Crystal & System & Functional & Remark & Binding energy (positive if bound) relative to interstitial H 3.0 Å into the diamond (Fermi level at the VBM of diamond) [eV] & Binding energy (positive if bound) relative to interstitial H 3.0 Å into the diamond (Fermi level at mid-gap of diamond) [eV] & Binding energy (positive if bound) relative to interstitial H 3.0 Å into the diamond (Fermi level at the CBM of diamond) [eV] \\
\hline
C dangling bond (backed by three C) with added H near the interface of SiO2 on diamond(111) & 0.9 Å into the diamond from interface 2 & DFT-HSE06 & one site in one model; a lower structure may be missing; not checked against measurements & 5.67 & 7.17 & 3.70 \\